r²SCAN run on CrB-type VB (space group Cmcm), (100) surface, 6.0 Å film finished: electronic density of states near the Fermi level (within about 0.2 eV) = 0.770 states/eV per atom
PBEsol run on ZnIn2 (space group Fm-3m), germanium replacing indium, 1-in-16 replacement (remark: doubtful) finished: electronic density of states near the Fermi level (within about 0.4 eV) = 0.323 states/eV per atom
PET-OMat-S (machine-learned potential) run on trigonal BaSi2 (space group P-3m1), neutral Ni interstitial, 54-atom cell, Si-rich finished: energy of formation = 0.9 eV
WC run on ordered Rb0.75K0.25H (space group Pm-3m), neutral hydrogen vacancy (next to 6 Rb), 32-atom supercell, elemental reference states finished: energy of formation = 1.3 eV
HSE06 run on Y2PtSi3 (space group Fmmm), neutral Y vacancy (next to 4 Pt and 8 Si), 24-atom cell, from the pure elements (remark: doubtful: it includes the strain energy of another functional's geometry) finished: energy of formation = 4.5 eV
LDA run on ordered Cs0.5Rb0.5LiSe (space group P4mm), neutral cesium vacancy, 48-atom supercell, elemental reference states (remark: doubtful: it includes the strain energy of another functional's geometry) finished: energy of formation = 2.9 eV
HSE06+D3 run on LiTlCl4 (space group C2/m), nanosheet, 2-layer slab finished: calculated E_g^dir = 3.550 eV
RS-DDH run on tetragonal lead titanate finished: calculated max. energy gap near E_F = 3.215 eV, calculated E_gap (HOMO-LUMO) = 3.215 eV
HSEsol run on NiHfAs2, film with its surfaces parallel to the (100) planes, thickness: approx. 10 Å, indexing: ordered cell, substitution: P for outermost As finished: E_vac − E_F = 4.7 eV
MS-PBEl run on AuAsTe (space group P-1) (remark: doubtful: it includes the strain energy of another functional's geometry) finished: enthalpy of formation = 0.0 eV/atom
PBEsol run on HfCoAl2 (space group Cmcm) finished: B_0 = 146 GPa
HSE06 run on YSc5AlN7 (space group Cm), neutral yttrium-on-scandium antisite defect (site 4 of 5), supercell of 28 atoms finished: calculated max. energy gap near E_F = 1.174 eV, calculated E_gap (HOMO-LUMO) = 1.174 eV